First-principles data

ScAl [Pm3̄m, #221], K impurity, rich limits from the elemental reference phases or the onset of spontaneous vacancy formation, neglecting secondary compound phases by RPBE on r²SCAN geometries (remark: the same calculation in r2SCAN missed its lab check; may not be converged with the cell's size; this route is in doubt) → Q (V_Sc mechanism, equilibrium, Sc-rich, from the most stable site) 2.53 eV, equilibrium activation energy Q for diffusion via Sc vacancies in the Al-rich limit, measured from its lowest-energy site 1.67 eV